Ca3Te2Se (Immm), free carriers (electrons) by r2SCAN + spin-orbit coupling => Seebeck coefficient at 900 K (doping 1e+18 per cm³) -633 μV/K, Seebeck coefficient at 900 K (doping 1e+19 per cm³) -435 μV/K, Seebeck coefficient at 900 K (doping 1e+20 per cm³) -242 μV/K, Seebeck coefficient at 900 K (doping 1e+21 per cm³) -86 μV/K
ordered Hg0.5Zn0.5Te (Pmn21), free carriers (electrons) by HSE06 + spin-orbit coupling => Seebeck coefficient at 900 K (doping 1e+18 per cm³) -310 μV/K, Seebeck coefficient at 900 K (doping 1e+19 per cm³) -144 μV/K
CaTa2O3(PO4)2 (C2/c), p-type carriers by HSE06 + spin-orbit coupling => Seebeck coefficient at 900 K (doping 1e+18 per cm³) 798 μV/K, Seebeck coefficient at 900 K (doping 1e+19 per cm³) 600 μV/K, Seebeck coefficient at 900 K (doping 1e+20 per cm³) 402 μV/K, Seebeck coefficient at 900 K (doping 1e+21 per cm³) 214 μV/K
δ1-LiZnPO4, free carriers (electrons) by HSE06 + spin-orbit coupling => Seebeck coefficient at 900 K (doping 1e+18 per cm³) -556 μV/K, Seebeck coefficient at 900 K (doping 1e+19 per cm³) -359 μV/K, Seebeck coefficient at 900 K (doping 1e+20 per cm³) -174 μV/K
CaAlSiH (P3m1), p-type carriers by r2SCAN + spin-orbit coupling (remark: The undoped crystal's own electrons and holes change the coefficient by 10 μV/K or more up to 10¹⁸ per cm³ at 600 K and up to 10¹⁹ at 900 K, and the second set's often at heavier doping and lower temperature too. Those values, of which some even have their sign reversed, hang on the gap, and on giving electrons and holes the same relaxation time. r2SCAN usually makes a gap too narrow. HSE06 gives these bands a gap of 0.89 eV) => Seebeck coefficient at 900 K (doping 1e+18 per cm³) -15 μV/K, Seebeck coefficient at 900 K (doping 1e+19 per cm³) 326 μV/K, Seebeck coefficient at 900 K (doping 1e+20 per cm³) 196 μV/K, Seebeck coefficient at 900 K (doping 1e+21 per cm³) 106 μV/K
BeSiAsP (Cc), free carriers (electrons) by HSE06 + spin-orbit coupling => Seebeck coefficient at 900 K (doping 1e+18 per cm³) -638 μV/K, Seebeck coefficient at 900 K (doping 1e+19 per cm³) -440 μV/K, Seebeck coefficient at 900 K (doping 1e+20 per cm³) -248 μV/K, Seebeck coefficient at 900 K (doping 1e+21 per cm³) -98 μV/K
Y3InO6 (Cmc21), p-type carriers by HSE06 + spin-orbit coupling => Seebeck coefficient at 900 K (doping 1e+18 per cm³) 827 μV/K, Seebeck coefficient at 900 K (doping 1e+19 per cm³) 629 μV/K, Seebeck coefficient at 900 K (doping 1e+20 per cm³) 430 μV/K, Seebeck coefficient at 900 K (doping 1e+21 per cm³) 235 μV/K
SrUO4 (R-3m), electrons by r2SCAN + spin-orbit coupling (remark: The electrons are so heavy that they may hop rather than move in bands, which the calculation assumes) => Seebeck coefficient at 900 K (doping 1e+18 per cm³) -874 μV/K, Seebeck coefficient at 900 K (doping 1e+19 per cm³) -675 μV/K, Seebeck coefficient at 900 K (doping 1e+20 per cm³) -476 μV/K, Seebeck coefficient at 900 K (doping 1e+21 per cm³) -276 μV/K